Crystal  Symmetry  Theory  Result
TlAlF4  I4/mcm  r²SCAN  calculated bandgap energy 4.71 eV
CsPuBr6  R-3m  r²SCAN+rVV10  formation energy from the elements -1.48 eV/atom
monoclinic Nb2MoSe6  C2/m  r²SCAN+rVV10  mean Bader charge on niobium atoms 1.62 e; mean Bader charge on molybdenum atoms 0.90 e; mean Bader charge on selenium atoms -0.69 e
tetragonal NaLaTc2O8  I-4  r²SCAN  conduction-band density-of-states effective mass 2.0 m_0; effective density of states in the conduction band at room temperature 6.9e+19 cm⁻³; energy of the next same-spin conduction band above the lowest conduction band 0.35 eV; separation between the spin-up and spin-down conduction band minima 0.04 eV; m_h 15 m_0; density-of-states mass m_d* for holes 12 m_0